Simulation summary

formula  symmetry  system  functional  local magnetic moment on Rh [Bohr magnetons]  relaxation volume [Å3]  shortest rhodium-aluminum distance [angstrom]
cubic Al  Fm-3m  substitutional Rh  r2SCAN  0  -7.5  2.77